First-principles data

DFT-LDA run on (100) O2 Sn1 surface (Pnma), 9.2 Å film finished: electron affinity = 6.79 eV [lab value: O2 Sn1 (P42/mnm): electron affinity 4.3 eV]
HISS+SOC run on ZnInNO (Pmc21), (010) surface, 11.6 Å film finished: electron affinity = 4.84 eV